## Li2SrV2O7 in Cmcm
PBE+U results
heat of formation: -2.56 eV atom⁻¹

## vacancy-ordered double perovskite Rb2SnBr6 in Fm-3m
HSE06@PBE results
calculated VBM–CBM gap: 2.32 eV

## zinc selenide
GW (G0W0@PBE) results
calculated minimum direct energy gap: 2.404 eV
experimental value: band gap 2.8 eV (cubic)

## La2LuInO6 in R3
r2SCAN results
heat of formation: -3.25 eV atom⁻¹